DFT results

## BaMg10Al2 [Fmmm], (010) surface
r2SCAN results
WF: 2.94 eV